## PdNiSeTe (space group P3m1), (11-20) surface, 5.9 Å film
DFT (LDA) results
E_vac − EF: 5.05 eV

## NbTa2HfC4 (space group No. 65)
DFT-PBEsol results
D(E) averaged from about 0.4 eV below to about 0.4 eV above EF: 0.309 states/eV per atom

## In4HgZnS8 (space group No. 216)
PET-OMAD-S (machine-learned potential) results
bulk modulus B0: 71 GPa

## YLaB4C4 (space group No. 83)
DFT-r2SCAN results
D(E) averaged from about 0.4 eV below to about 0.4 eV above EF: 0.178 states/eV per atom